First-principles data

- CH₂CHCH(CH₂)O* + O* -> CH₂CCH(CH₂)O* + OH* on Ir (100): RPBE//rev-vdW-DF2 (remark: not checked against measurements) reaction energy (each species adsorbed separately) -0.17 eV